{"formula": "reaction SiH2SiH2* → 2 SiH2* on Co/Si-terminated CoSi(100) precovered with 12.8 Si per nm²", "case": "periodic surface cell of 1.17 square nanometres", "xc": "optB88-vdW//rev-vdW-DF2", "remark": "the same calculation in rev-vdW-DF2 missed its lab check on clean surfaces' barriers", "reverse activation energy relative to the separately adsorbed products [eV]": 1.07, "transition-state energy relative to that on the clean surface, both referenced to the gas phase [eV]": 1.68}
{"formula": "surface reaction RhH(CO)₂_ads → Rh(CO)₂_ads + H_ads on single-crystal Rh(111)", "xc": "rev-vdW-DF2", "remark": "this method missed its lab check", "transition-state energy relative to the adsorbed reactant [eV]": 0.19}
{"formula": "amorphous SiO₂ surface with an OH density of 4.1 nm⁻²", "case": "reaction [C5H9O2]* + HfCl4 → Cl* + [C5H9O2]HfCl3 at a full inhibitor layer of pivalic acid (bound by tBuCOOH + OH* → C5H9O2* + H2O; 2.8 per nm²), less one molecule per cell,, 1.45 nm² slab cell, gas phase at 10 Pa", "xc": "transition-state theory on r2SCAN+rVV10", "remark": "not checked against measurements; one patch of a glass that a learned potential made; the slab has a lower form; with estimated vibrations", "log10 of the attempt frequency for reaction from the adsorbed state in s⁻¹ at 250 °C": 13.1, "log10 of the rate constant from the adsorbed state in s⁻¹ at 250 °C": -1.7}
{"formula": "cyclo[CCHCHCHCH](ads) on NiAl(110), Al/Ni-terminated", "xc": "optB88-vdW//rev-vdW-DF2", "remark": "the same calculation in rev-vdW-DF2 missed its lab check", "formation energy (reference species: CH₄(g), H₂(g)) [eV]": 6.01}
{"formula": "CuCl + AlH(CH₃)₂ → CuH + Al(CH₃)₂Cl (gas-phase ligand exchange)", "xc": "PBE0-D3(BJ)//ωB97X-D3(BJ)", "remark": "not checked against measurements", "enthalpy change at 298 K from the separated reactants to the singlet activated complex of step 1 of 2 [kJ/mol]": -133.6}
{"formula": "oxygen vacancy (V_O) in amorphous gallium zinc oxide with Ga:Zn = 5:1", "case": "number of atoms: 174, sample index: 2", "xc": "r2SCAN + transition-state theory", "remark": "a learned potential made the glass; not checked against measurements", "common logarithm of the defect's effective diffusion coefficient in cm² s⁻¹, 100 °C, EF = EC, trapping at charge 0 included": -22.9, "common logarithm of the defect's effective diffusion coefficient in cm² s⁻¹, 200 °C, EF = EC, trapping at charge 0 included": -18.2, "common logarithm of the defect's effective diffusion coefficient in cm² s⁻¹, 300 °C, EF = EC, trapping at charge 0 included": -15.1, "common logarithm of the defect's effective diffusion coefficient in cm² s⁻¹, 400 °C, EF = EC, trapping at charge 0 included": -13.0}
{"formula": "iridium film growth reaction IrF₆(g) + 3 CH₃CH₂OH(g) → Ir(s) + 3 CH₃CHO(g) + 6 HF(g)", "xc": "rev-vdW-DF2", "remark": "this method missed its lab check, putting depositions too far uphill", "ΔE_rxn (electronic) [eV]": -3.34, "reaction Gibbs energy at 200 °C with all gaseous species at partial pressures of 1 bar [eV]": -7.28, "reaction Gibbs energy at 300 °C with all gaseous species at partial pressures of 1 bar [eV]": -8.01, "reaction Gibbs energy at 400 °C with all gaseous species at partial pressures of 1 bar [eV]": -8.74}
{"formula": "GaAs", "case": "Oᵢ center, BTE-RTA, T = 300 K, q = -2, n_def = 1e20 cm⁻³, carrier-phonon scattering not included", "xc": "HSE06 (partly with r2SCAN force constants) + T-matrix and Boltzmann transport", "remark": "the same calculation in r2SCAN missed its lab check on dopants that give free carriers; the defect's scattering is probably a little low", "vibrational frequency below which modes carry 50% of the phonon heat flux [THz]": 1.3, "phonon MFP at 50% thermal conductivity accumulation [nm]": 320}